At the vdW-DF2 level, Bi substituting for Pt (site 4 of 4) in a sheet of Pt4S3Se5 (8.33% Bi) (remark: doubtful) shows a VBM depth below vacuum of 5.29 eV.
According to PBE0@PBE, HfO<sub>2</sub> (100) (space group P4<sub>2</sub>/nmc, #137) (5.3 Å film) (remark: doubtful: the cell's symmetry or starting geometry may have kept it from a lower structure) has a VBM depth below vacuum of 6.26 eV.
At the revTPSS level, Pb<sub>4</sub>SnS<sub>3</sub>Se<sub>2</sub> (010) (space group Imm2, #44) (11.9 Å film) shows a VBM depth below vacuum of 4.32 eV.
According to N12-SX, Rb<sub>2</sub>TiBr<sub>4</sub>I<sub>2</sub> (010) (space group C2/m, #12) (11.2 Å film) has a VBM depth below vacuum of 6.60 eV.
At the HISS level, MnPbTeO<sub>6</sub> (11-20) (space group P312, #149) (5.1 Å film) (remark: not the ground state) shows a VBM depth below vacuum of 8.14 eV.
According to r2SCAN+D4, a 2D form of In<sub>4</sub>S<sub>2</sub>Se<sub>3</sub>Te (space group Pm, #6) (1 layer) (remark: doubtful) has a VBM depth below vacuum of 6.09 eV.
At the LDA level, a 2D form of GeSeTe (space group P2<sub>1</sub>/m, #11) (1 layer) shows a VBM depth below vacuum of 4.78 eV.
According to HSE12s, Rb<sub>2</sub>PdO<sub>2</sub> (010) (space group Immm, #71) (12.3 Å film) has a VBM depth below vacuum of 3.37 eV.
According to HSE06, the (11-20) surface of Li2ZrF6 (space group P-31m) (10.0 Å film) has a VBM depth below vacuum of 9.74 eV.
At the r2SCAN level, Ga<sub>2</sub>SSe<sub>2</sub> (010) (space group Cm, #8) (7.5 Å film) shows a VBM depth below vacuum of 6.26 eV.
At the HISS level, the (100) surface of Cs2AuMnBr6 (space group I4/mmm) (7.7 Å film) shows a VBM depth below vacuum of 7.57 eV.
According to r2SCAN, the (010) surface of B3PAsSb (space group Cm) (6.8 Å film) has a VBM depth below vacuum of 5.51 eV.
According to r2SCAN+SOC, the (001) surface of Ca2BiF (space group P21/c) (3.4 Å film) has a VBM depth below vacuum of 3.58 eV.
At the PBEsol level, BaI<sub>2</sub>O<sub>6</sub> (110) (space group C2/c, #15) (12.3 Å film) shows a VBM depth below vacuum of 6.31 eV.
According to HISS+SOC, a (010) film of CaInBr3 (about 14 Å thick, with Tl for the outermost In) has a VBM depth below vacuum of 5.91 eV.
According to r2SCAN, SrHOI (010) (space group Pnma, #62) (10.5 Å film) has a VBM depth below vacuum of 5.41 eV.
At the r2SCAN level, CaBiO<sub>2</sub>I (110) (space group Cmcm, #63) (15.7 Å film) shows a VBM depth below vacuum of 5.56 eV.
According to rVV10, a sheet of HfTe5 (space group Cm) (1 layer) has a VBM depth below vacuum of 4.92 eV.
According to HISS+SOC, the (11-20) surface of MgHg3S3Se (space group R3m) (4.2 Å film) has a VBM depth below vacuum of 6.53 eV.
According to N12-SX, Pb<sub>4</sub>S<sub>3</sub>Se (100) (space group P2<sub>1</sub>/m, #11) (7.9 Å film) has a VBM depth below vacuum of 4.83 eV.
At the MS-PBEl level, a sheet of Sn3S4Se2 (remark: doubtful) shows a VBM depth below vacuum of 6.40 eV.
At the PBEsol level, In<sub>2</sub>PSb (110) (space group I-42d, #122) (4.4 Å film) shows a VBM depth below vacuum of 5.09 eV.
At the LDA level, the (110) surface of Bi4S3Se3 (space group Pmc21) (7.8 Å film) shows a VBM depth below vacuum of 5.48 eV.
According to HSE06, a thin (11-20)-oriented layer of BaCdOS (about 8 Å thick (on the ordered crystal's own axes), with Ca for the outermost Ba) has a VBM depth below vacuum of 6.08 eV.
According to HISS, the (010) surface of Sr2AlGeP (space group P21/m) (8.5 Å film) has a VBM depth below vacuum of 3.10 eV.
At the HISS level, a 2D form of SrMgBiI (space group R-3m, #166) (1 layer) shows a VBM depth below vacuum of 5.51 eV.
At the HISS level, BaAg<sub>2</sub>SiSe<sub>2</sub>Te<sub>2</sub> (100) (space group C2, #5) (14.7 Å film) (remark: doubtful: the cells may differ in a second way, such as a distortion that only some of them made, so their differences needn't come from the stated change) shows a VBM depth below vacuum of 5.88 eV.
At the HISS level, the (10-11) surface of RaAs2O6 (space group P-31m) (7.0 Å film) shows a VBM depth below vacuum of 7.74 eV.
At the r2SCAN level, KCuTe (11-20) (space group P6<sub>3</sub>/mmc, #194) (8.8 Å film) shows a VBM depth below vacuum of 4.16 eV.
According to HSE06, BaAgP (11-20) (space group P6<sub>3</sub>/mmc, #194) (11.1 Å film) has a VBM depth below vacuum of 3.64 eV.
According to r2SCAN, the (100) surface of Li2BaAs2 (space group I4/mmm) (6.7 Å film) has a VBM depth below vacuum of 2.77 eV.
According to LDA, Pb<sub>7</sub>Se<sub>6</sub>Te (100) (space group C2/m, #12) (13.6 Å film) has a VBM depth below vacuum of 4.78 eV.